Calculated properties

formula & space group & system & theory & ZPL for capture of a valence-band hole (initial charge state 0) [eV] & relaxation energy for hole capture in charge state 0 [eV] & average phonon energy for hole capture in charge state 0 [meV] & lower limit on the Huang–Rhys factor for hole capture by a center of charge 0 & classical activation energy for non-radiative capture of a hole by the defect with charge 0 [eV] & free-to-bound emission peak (radiative hole capture, initial q = 0) [eV] \\
\hline
cubic ordered Mg0.75Cd0.25Te & P-43m & Nb_Mg center, atomically ordered alloy & DD-RSH-CAM & 2.11 & 0.33 & 21 & 15.7 & 2.44 & 1.78 \\